LAK gives calcium cadmium mercury germanide (Ca2CdHgGe2) [P-4m2] (remark: doubtful: it includes the strain energy of another functional's geometry) a ΔH_mix relative to CaHgGe (P4/nmm) and CaCdGe (P4/nmm) of -2.629 meV atom⁻¹.